Calculated properties

| Compound | Space group | Theory | Mean distance between the Tl site and its first-shell neighbors [Å] |
|---|---|---|---|
| Tl2LiAgThO4 | Cm | DFT-HSE06 | 2.484 |
| Tl4Pt2S2TeSe | Cm | DFT-PBEsol | 3.407 |